First-principles data

reaction MoH2Cp2* → MoHCp2* + H* on Mo(110) precovered with 1.1 (Cp) per nm², simulation cell of 1.75 nm² in the surface plane | harmonic transition-state theory on r2SCAN+rVV10//rev-vdW-DF2 (remark: the same calculation in rev-vdW-DF2 missed its lab check on clean surfaces' barriers; an adsorbate's ring lies on the surface, and has nearly left its metal; it may split as it lands; may be too fast, as any rise to the separated fragments isn't counted) | log10 of the forward rate constant in s⁻¹ at 200 °C 12.0 | log10 of the forward rate constant in s⁻¹ at 300 °C 12.2 | log10 of the forward rate constant in s⁻¹ at 400 °C 12.4
Ni(acac)2(ads) + O(ads) → Ni(acac)(ads) + CH3C(O)2CHC(CH3)O(ads) on Ni(111), acac: acetylacetonate | harmonic transition-state theory on r2SCAN+rVV10//rev-vdW-DF2 (remark: the same calculation in rev-vdW-DF2 missed its lab check on barriers; its magnetic state may differ from rev-vdW-DF2's) | log10 of the forward reaction rate per site in s⁻¹ at unit coverages and 200 °C -0.8 | log10 of the forward reaction rate per site in s⁻¹ at unit coverages and 300 °C 1.9 | log10 of the forward reaction rate per site in s⁻¹ at unit coverages and 400 °C 3.7
elementary step HCOOH* → HCOO* + H* on CH2CHCH2-covered Ir(211) with 1.8 preadsorbed CH2CHCH2 per nm², simulation cell of 1.09 nm² in the surface plane | harmonic transition-state theory on rev-vdW-DF2 (remark: this method missed its lab check on clean surfaces' barriers; the barrier may be too low, as DFT didn't follow the whole path) | log10 of the forward rate constant in s⁻¹ at 200 °C 12.0 | log10 of the forward rate constant in s⁻¹ at 300 °C 12.3 | log10 of the forward rate constant in s⁻¹ at 400 °C 12.5 | log10 of the reverse rate constant in s⁻¹ at 300 °C, per site at unit coverages 1.5
elementary reaction cyclo[CH2CHCHCHCHCHCHCH]_ads → cyclo[CHCHCHCHCHCHCHCH]_ads + H_ads over Al/Cu-terminated eta2-CuAl(001) (axis setting b < c < a) | harmonic transition-state theory on optB88-vdW//rev-vdW-DF2 (remark: the same calculation in rev-vdW-DF2 missed its lab check on barriers) | log10 of the forward rate constant in s⁻¹ at 200 °C 4.8 | log10 of the forward rate constant in s⁻¹ at 300 °C 6.4 | log10 of the forward rate constant in s⁻¹ at 400 °C 7.5 | log10 of the reverse rate constant in s⁻¹ at 300 °C, per site at unit coverages 3.2
CH2C(OH)CHCO* → CH2C(O)CHCO* + H* on Pt(111) | harmonic transition-state theory on optB88-vdW//rev-vdW-DF2 (remark: the same calculation in rev-vdW-DF2 missed its lab check on barriers) | log10 of the forward rate constant in s⁻¹ at 200 °C 8.4 | log10 of the forward rate constant in s⁻¹ at 300 °C 9.2 | log10 of the forward rate constant in s⁻¹ at 400 °C 9.8 | log10 of the reverse rate constant in s⁻¹ at 300 °C, per site at unit coverages 9.6 | log10 of the reaction probability per incident gas molecule at 300 °C 0.0
reaction Ti(CH3)2Cp2* → Ti(CH2)(CH3)Cp2* + H* on Si-terminated C54-TiSi2(111) precovered with 8.8 Cl per nm², simulation cell of 1.82 nm² in the surface plane | harmonic transition-state theory on rev-vdW-DF2 (remark: this method missed its lab check on clean surfaces' barriers; the surface itself rearranges; the layer rearranges into a lower form than its reference; the barrier may be far too high, as the path may not begin at the reactant's lowest pose; counts from the reactant's rearranged layer; the top may be too high, as its layer is in a higher form than the reactant's; may include a further rebuilding of the surface; only an estimate, as no saddle converged; may be too fast, as any rise to the separated fragments isn't counted) | log10 of the forward rate constant in s⁻¹ at 200 °C -16.9 | log10 of the forward rate constant in s⁻¹ at 300 °C -11.5 | log10 of the forward rate constant in s⁻¹ at 400 °C -7.7
Cp_ad → CHCHCHCHCH_ad reaction on the (100) face of Rh | harmonic transition-state theory on RPBE//rev-vdW-DF2 | log10 of the forward rate constant in s⁻¹ at 200 °C 1.6 | log10 of the forward rate constant in s⁻¹ at 300 °C 3.5 | log10 of the forward rate constant in s⁻¹ at 400 °C 4.8 | 300 °C reverse rate constant, log10(k/s⁻¹) 9.0
reaction Ru(CH2CHCHCH2)(PhEt)* + O* → Ru(CH2CHCHCH2)* + cyclo[C(CH2CH3)CH(O)CHCHCHCH]* on Ru(10-15) precovered with 5.9 O per nm², 1.69 nm² cell, PhEt: ethylbenzene | harmonic transition-state theory on RPBE//rev-vdW-DF2 (remark: the layer rearranges into a higher form than its reference, and a lower one may exist; the search may have missed a lower arrangement of the layer; only an estimate, as no saddle converged; may be too fast, as any rise to the separated fragments isn't counted) | log10 of the forward reaction rate per site in s⁻¹ at unit coverages and 200 °C -6.1 | log10 of the forward reaction rate per site in s⁻¹ at unit coverages and 300 °C -2.8 | log10 of the forward reaction rate per site in s⁻¹ at unit coverages and 400 °C -0.4
the reaction SiHI* → SiH* + I* on Si-terminated HfSi(210) (axes b < c < a) | harmonic transition-state theory on rev-vdW-DF2 (remark: this method missed its lab check on barriers) | log10 of the forward rate constant in s⁻¹ at 200 °C 11.3 | log10 of the forward rate constant in s⁻¹ at 300 °C 11.6 | log10 of the forward rate constant in s⁻¹ at 400 °C 11.7 | log10 of the reverse rate constant in s⁻¹ at 300 °C, per site at unit coverages 11.7
SiHCl3* → SiHCl2* + Cl* on Mo-precovered, Si-terminated tetragonal MoSi2(112) (19.4 Mo/nm²), simulation cell of 1.24 nm² in the surface plane | harmonic transition-state theory on r2SCAN+rVV10//rev-vdW-DF2 (remark: the same calculation in rev-vdW-DF2 missed its lab check on clean surfaces' barriers; an adsorbed state may be short-lived; it may split as it lands; no saddle was found on the path; further bonds break past the saddle) | log10 of the forward rate constant in s⁻¹ at 200 °C 10.5 | log10 of the forward rate constant in s⁻¹ at 300 °C 11.0 | log10 of the forward rate constant in s⁻¹ at 400 °C 11.4
reaction HfH(NH2)CpCl* → HfH(NH2)(Cp)* + Cl* on Hf/N-terminated HfN(100) | harmonic transition-state theory on rev-vdW-DF2 (remark: this method missed its lab check on barriers) | log10 of the forward rate constant in s⁻¹ at 200 °C 9.0 | log10 of the forward rate constant in s⁻¹ at 300 °C 9.7 | log10 of the forward rate constant in s⁻¹ at 400 °C 10.1 | log10 of the reverse rate constant in s⁻¹ at 300 °C, per site at unit coverages 11.0
elementary step SiCl4* → SiCl3* + Cl* on the Si termination of Mo3Si(110) at 11.8 nm⁻² N precoverage, simulation cell of 1.35 nm² in the surface plane | harmonic transition-state theory on RPBE//rev-vdW-DF2 (remark: the surface itself rearranges; the layer rearranges into a lower form than its reference; the layer has a lower arrangement that the search missed; counts from the reactant's rearranged layer; may include a further rebuilding of the surface; the reactant is unbound in this method, so this means little) | log10 of the forward rate constant in s⁻¹ at 200 °C 4.9 | log10 of the forward rate constant in s⁻¹ at 300 °C 6.1 | log10 of the forward rate constant in s⁻¹ at 400 °C 7.0
reaction Ni(iPr-amd)2* + H* → Ni(iPr-amd)* + HiPr-amd* on Ni/Si-terminated NiSi(111), HiPr-amd: N,N'-diisopropylacetamidine, iPr-amd: N,N'-diisopropylacetamidinate | harmonic transition-state theory on r2SCAN+rVV10//rev-vdW-DF2 (remark: the same calculation in rev-vdW-DF2 missed its lab check on barriers; the surface itself rearranges) | log10 of the forward reaction rate per site in s⁻¹ at unit coverages and 200 °C 0.9 | log10 of the forward reaction rate per site in s⁻¹ at unit coverages and 300 °C 3.2 | log10 of the forward reaction rate per site in s⁻¹ at unit coverages and 400 °C 4.8 | log10 of the reverse rate constant in s⁻¹ at 300 °C, per site at unit coverages -16.7
AlCl2I* → AlCl2* + I* on the Al-terminated D0₂₃ ZrAl3(110) surface | harmonic transition-state theory on r2SCAN+rVV10//rev-vdW-DF2 (remark: the same calculation in rev-vdW-DF2 missed its lab check on barriers; the saddle is mainly another motion than the bond's breaking) | log10 of the forward rate constant in s⁻¹ at 200 °C 11.7 | log10 of the forward rate constant in s⁻¹ at 300 °C 11.8 | log10 of the forward rate constant in s⁻¹ at 400 °C 11.9 | log10 of the reverse rate constant in s⁻¹ at 300 °C, per site at unit coverages 10.4 | log10 of the reaction probability per incident gas molecule at 300 °C 0.0
reaction Ta(HN(CH3)2)(N(CH3)2)4(NH)* → Ta(N(CH3)2)4(NH)* + HN(CH3)2* on N-terminated ε-TaN(10-11) | harmonic transition-state theory on r2SCAN+rVV10//rev-vdW-DF2 (remark: the same calculation in rev-vdW-DF2 missed its lab check on barriers) | log10 of the forward rate constant in s⁻¹ at 200 °C 11.7 | log10 of the forward rate constant in s⁻¹ at 300 °C 12.1 | log10 of the forward rate constant in s⁻¹ at 400 °C 12.4 | log10 of the reverse rate constant in s⁻¹ at 300 °C, per site at unit coverages -17.8
reaction Ir(PF3)* → Ir* + PF3* on Si-terminated IrSi(011) (axes b < a < c) precovered with 10.2 P per nm², simulation cell of 1.57 nm² in the surface plane | harmonic transition-state theory on optB88-vdW//rev-vdW-DF2 (remark: the same calculation in rev-vdW-DF2 missed its lab check on clean surfaces' barriers) | log10 of the forward rate constant in s⁻¹ at 200 °C -2.8 | log10 of the forward rate constant in s⁻¹ at 300 °C 0.1 | log10 of the forward rate constant in s⁻¹ at 400 °C 2.2
decomposition of surface-bound Nb(CH3)3Cl2 to surface-bound Nb(CH2)(CH3)2Cl2 and H on Si-terminated NbSi2(10-12) bearing an H precoverage of 9.8 per nm², simulation cell of 1.53 nm² in the surface plane | harmonic transition-state theory on RPBE//rev-vdW-DF2 (remark: the layer rearranges into a higher form than its reference, and a lower one may exist; the surface itself rearranges; may be too fast, as any rise to the separated fragments isn't counted; the reactant is unbound in this method, so this means little) | log10 of the forward rate constant in s⁻¹ at 200 °C 8.3 | log10 of the forward rate constant in s⁻¹ at 300 °C 9.2 | log10 of the forward rate constant in s⁻¹ at 400 °C 9.8
the reaction SiIOC(CH3)(CHC(CH3)(O))* → acac* + SiI* on Co/Si-terminated CoSi2(110), acac: acetylacetonate | harmonic transition-state theory on optB88-vdW//rev-vdW-DF2 (remark: the same calculation in rev-vdW-DF2 missed its lab check on barriers; the saddle has no imaginary mode on a rigid slab; the surface itself rearranges; the barrier may be too low, as DFT didn't follow the whole path) | log10 of the forward rate constant in s⁻¹ at 200 °C 9.2 | log10 of the forward rate constant in s⁻¹ at 300 °C 9.8 | log10 of the forward rate constant in s⁻¹ at 400 °C 10.2 | log10 of the reverse rate constant in s⁻¹ at 300 °C, per site at unit coverages 8.1
Si3H8* → SiH3SiH2SiH2* + H* on the Ni-terminated (100) surface of δ-Ni2Si (b < a < c setting) with 5.7 CO/nm² preadsorbed, simulation cell of 1.05 nm² in the surface plane | harmonic transition-state theory on optB88-vdW//rev-vdW-DF2 (remark: the same calculation in rev-vdW-DF2 missed its lab check on clean surfaces' barriers; the layer rearranges into a higher form than its reference, and a lower one may exist; it may split as it lands) | log10 of the forward rate constant in s⁻¹ at 200 °C 12.5 | log10 of the forward rate constant in s⁻¹ at 300 °C 12.6 | log10 of the forward rate constant in s⁻¹ at 400 °C 12.7
reaction Ni(acac)2* → Ni(CH3C(O)CC(CH3)O)(acac)* + H* on Al/Ni-terminated NiAl(110) precovered with 11.0 H per nm², 1.64 nm² cell, acac: acetylacetonate | harmonic transition-state theory on RPBE//rev-vdW-DF2 (remark: may be too fast, as any rise to the separated fragments isn't counted; the reactant is unbound in this method, so this means little) | log10 of the forward rate constant in s⁻¹ at 200 °C -17.3 | log10 of the forward rate constant in s⁻¹ at 300 °C -12.2 | log10 of the forward rate constant in s⁻¹ at 400 °C -8.6
*CH2NH2 → *CH2NH + *H on Mo5Si3(110) (Si-terminated) | harmonic transition-state theory on RPBE//rev-vdW-DF2 | log10 of the forward rate constant in s⁻¹ at 200 °C 1.3 | log10 of the forward rate constant in s⁻¹ at 300 °C 3.2 | log10 of the forward rate constant in s⁻¹ at 400 °C 4.5 | log10 of the reverse rate constant in s⁻¹ at 300 °C, per site at unit coverages -1.6
CH3C(CH2)(CH3)NH2* + O* -> CH3C(CH)(CH3)NH2* + OH* on W (110) | harmonic transition-state theory on RPBE//rev-vdW-DF2 | log10 of the forward reaction rate per site in s⁻¹ at unit coverages and 200 °C -0.7 | log10 of the forward reaction rate per site in s⁻¹ at unit coverages and 300 °C 1.7 | log10 of the forward reaction rate per site in s⁻¹ at unit coverages and 400 °C 3.4 | log10 of the reverse rate constant in s⁻¹ at 300 °C, per site at unit coverages 7.3
AlH(CH3)2Cl* + RuCl(CO)3* -> Al(CH3)2Cl* + RuHCl(CO)3* on Al/Ru-terminated RuAl (110) | harmonic transition-state theory on r2SCAN+rVV10//rev-vdW-DF2 (remark: the same calculation in rev-vdW-DF2 missed its lab check on barriers; the path's real top is probably higher; only an estimate, as no saddle converged; the slab's lower magnetic state isn't used) | log10 of the forward reaction rate per site in s⁻¹ at unit coverages and 200 °C -10.2 | log10 of the forward reaction rate per site in s⁻¹ at unit coverages and 300 °C -6.0 | log10 of the forward reaction rate per site in s⁻¹ at unit coverages and 400 °C -3.0 | log10 of the reverse rate constant in s⁻¹ at 300 °C, per site at unit coverages -4.8
reaction Cu(dmap)2* → Cu(CH3N(CH3)CH2C(CH3)O)(dmap)* + H* on Al-terminated θ-CuAl2(001), dmap: 1-dimethylamino-2-propoxide | harmonic transition-state theory on RPBE//rev-vdW-DF2 (remark: a bond is so stretched that an adsorbate may be little more than its pieces; the barrier may be too low, as DFT didn't follow the whole path; the barrier may be far too high, as the path may not begin at the reactant's lowest pose) | log10 of the forward rate constant in s⁻¹ at 200 °C 1.8 | log10 of the forward rate constant in s⁻¹ at 300 °C 4.0 | log10 of the forward rate constant in s⁻¹ at 400 °C 5.5
reaction SiH2I2* → SiH2I* + I* on Co/Si-terminated CoSi(100) precovered with 5.1 I per nm², simulation cell of 1.17 nm² in the surface plane | harmonic transition-state theory on RPBE//rev-vdW-DF2 (remark: it may split as it lands; the layer rearranges into a higher form than its reference, and a lower one may exist; the search may have missed a lower arrangement of the layer; only an estimate, as no saddle converged; the reactant is unbound in this method, so this means little) | log10 of the forward rate constant in s⁻¹ at 200 °C -16.2 | log10 of the forward rate constant in s⁻¹ at 300 °C -11.4 | log10 of the forward rate constant in s⁻¹ at 400 °C -7.9
ZrBr* dissociation into Zr* and Br* on the Si-terminated ZrSi2 (021) slab, axes labelled so that c < a < b | harmonic transition-state theory on optB88-vdW//rev-vdW-DF2 (remark: the same calculation in rev-vdW-DF2 missed its lab check on barriers) | log10 of the forward rate constant in s⁻¹ at 200 °C -0.1 | log10 of the forward rate constant in s⁻¹ at 300 °C 2.1 | log10 of the forward rate constant in s⁻¹ at 400 °C 3.6 | log10 of the reverse rate constant in s⁻¹ at 300 °C, per site at unit coverages 8.1
the reaction Ni(CH2CHCH2)(Cp)* → Ni(CH2CCH2)(Cp)* + H* on Si-terminated NiSi2(111) precovered with 5.2 H per nm², 1.15 nm² cell | harmonic transition-state theory on RPBE//rev-vdW-DF2 (remark: the saddle is mainly another motion than the bond's breaking; may be too fast, as any rise to the separated fragments isn't counted) | log10 of the forward rate constant in s⁻¹ at 200 °C 0.0 | log10 of the forward rate constant in s⁻¹ at 300 °C 2.3 | log10 of the forward rate constant in s⁻¹ at 400 °C 3.9 | log10 γ (reaction probability per gas-phase collision with the surface, no blocking by the layer, 300 °C) -15.2
elementary step Ti(HI)(NH)I3* → Ti(NH)I3* + HI* on TiN(100) with mixed N/Ti termination | harmonic transition-state theory on rev-vdW-DF2 (remark: this method missed its lab check on barriers) | log10 of the forward rate constant in s⁻¹ at 200 °C 12.5 | log10 of the forward rate constant in s⁻¹ at 300 °C 12.6 | log10 of the forward rate constant in s⁻¹ at 400 °C 12.6